DFT results

According to r2SCAN on r2SCAN+rVV10 geometries, an F atom (bonded to 2 Hf of the surface; one of 2 alike) of reacted XeF2 (split into Xe (on Hf) and 2 × F (on Hf)) on clean m-HfO2(001) (adsorption density 0.95 nm⁻²) (remark: the surface is metastable, as it has a lower form; other products may be lower) has a Bader charge of F (ground state) of -0.76 e, a Bader charge of F (with the core hole, counting its charge) of -0.01 e and an adsorbate's gain of Bader electrons with the core hole (which overstates the charge transfer) of 0.23.